First-principles data

amorphous gallium zinc oxide with an atomic Ga:Zn ratio of 2:1, O atom (bonded to 2 Ga and 1 Zn at 1.83 to 1.96 Å), undefected host, quenched structure no. 7; HSE06 on r2SCAN geometries (remark: such values missed their lab check; a learned potential made the glass); quadrupole coupling C_Q of ¹⁷O: 6.07 MHz
amorphous mixed oxide of indium, gallium and zinc in the atomic proportions 1:1:4, O atom (bonded to 1 In, 1 Ga and 2 Zn; 3.72 Å from the defect) at interstitial H (charge +1; as a hydroxyl; nearest metals Zn at 2.4 Å, In at 2.5 Å, Zn at 2.5 Å, In at 2.6 Å and Zn at 2.7 Å); LAK on r2SCAN geometries (remark: such values missed their lab check; a learned potential made the glass; includes a lasting rearrangement of the glass); quadrupole coupling C_Q of ¹⁷O: 3.42 MHz
amorphous gallium zinc oxide with an atomic Ga:Zn ratio of 1:5, O atom (bonded to 1 Ga and 3 Zn; 3.51 Å from the defect) at interstitial H (charge -1; as a hydroxyl; nearest metals Ga at 2.4 Å, Zn at 2.6 Å, Zn at 2.7 Å, Zn at 2.8 Å and Zn at 2.8 Å); HSE06 on r2SCAN geometries (remark: such values missed their lab check; a learned potential made the glass; metals trap two of the electrons, and in HSE06 such forms are almost never as stable as charge +1; includes a lasting rearrangement of the glass; the sign means little, as η is near 1); quadrupole coupling C_Q of ¹⁷O: -2.74 MHz
amorphous In-Ga oxide (In:Ga = 1:5), O atom (bonded to 2 Ga; to 3 Ga without the defect; 1.63 Å from the defect) at an O vacancy (charge +2; the missing O was bonded to 3 Ga; nearest metals Ga at 1.8 Å, Ga at 2.0 Å, Ga at 2.3 Å, Ga at 2.5 Å and Ga at 3.2 Å); DFT-r2SCAN (remark: such values missed their lab check; a learned potential made the glass; includes a lasting rearrangement of the glass); quadrupole coupling C_Q of ¹⁷O: -5.21 MHz; field-gradient asymmetry η: 0.38
amorphous mixed oxide of indium, gallium and zinc in the atomic proportions 2:3:1, O atom (bonded to 3 In and 1 Zn; 2.78 Å from the defect) at interstitial H (charge -1; as H on metal; nearest metals Ga at 1.7 Å, In at 1.9 Å, Ga at 2.8 Å, Ga at 3.0 Å and Ga at 3.0 Å); LAK on r2SCAN geometries (remark: such values missed their lab check; a learned potential made the glass; usually not the lowest form at this charge); quadrupole coupling C_Q of ¹⁷O: 2.78 MHz
amorphous mixed oxide of indium, gallium and zinc in the atomic proportions 3:1:1, O atom (bonded to 3 In at 2.01 to 2.19 Å), undefected host, quenched structure no. 8; DFT-r2SCAN (remark: such values missed their lab check; a learned potential made the glass); quadrupole coupling C_Q of ¹⁷O: 6.24 MHz; field-gradient asymmetry η: 0.09
amorphous In-Ga-Zn oxide (In:Ga:Zn = 4:1:1), O atom (bonded to 2 In and 2 Ga; 2.70 Å from the defect) at an O vacancy (charge 0; the missing O was bonded to 2 In and 1 Ga; nearest metals Ga at 1.6 Å, In at 1.8 Å, In at 2.5 Å, In at 3.3 Å and In at 3.5 Å); LAK on r2SCAN geometries (remark: such values missed their lab check; a learned potential made the glass); quadrupole coupling C_Q of ¹⁷O: -1.48 MHz
amorphous mixed oxide of indium, gallium and zinc in the atomic proportions 1:4:1, O atom (bonded to 1 In and 2 Ga; 3.63 Å from the defect) at an O vacancy holding one H (charge -1; as H on metal; the missing O was bonded to 1 In and 3 Ga; nearest metals Ga at 1.8 Å, Ga at 2.0 Å, In at 2.5 Å, Ga at 2.5 Å and Ga at 3.1 Å); LAK on r2SCAN geometries (remark: such values missed their lab check; a learned potential made the glass; metals trap two of the electrons, and in HSE06 such forms are almost never as stable as charge +1); quadrupole coupling C_Q of ¹⁷O: -5.45 MHz